{"formula": "grain boundary diffusion of Fe along the Σ7 (321)[-111] symmetric tilt boundary in fcc Al", "xc": "RPBE", "remark": "the same calculation in r2SCAN missed its lab check", "energy of substitutional Fe above the most favourable Fe configuration there [eV]": 0.42, "ΔE_int for Fe (interstitial or interstitialcy, relative to the most stable Fe state there) [eV]": 0.00}